DFT results

Crystal & Case & Functional & Remark & Standard ΔG at 25 °C [kJ mol⁻¹] \\
\hline
the aqueous conversion of [Zr(H2PO4)(OH)(H2O)6]²⁺ (dodecahedral, singlet, ligand bound by 1 phosphoryl O, protonated at phosphoryl O ×2) to [Zr(HPO4)(H2O)6]²⁺ (square antiprismatic, singlet, ligand bound by 2 phosphoryl O, protonated at phosphoryl O) & balanced by liquid water; ligand, in any protonation state: phosphate & ωB97M-V/SMD//B3LYP-D4 with 12 explicit outer waters and a learned potential's vibrations & not checked against measurements; unsure by about 10 kJ/mol & 26.0 \\
the aqueous conversion of [Fe(CH3S)(H2O)5]²⁺ (octahedral, sextet, ligand bound by 1 thiol S) to [Fe(CH3S)(H2O)4]²⁺ (square pyramidal, sextet, ligand bound by 1 thiol S) & balanced by liquid water; ligand, in any protonation state: methanethiolate & ωB97M-V/SMD//B3LYP-D4 with no outer waters & not checked against measurements; a ligand is largely a radical, so the oxidation state is only formal & 21.8 \\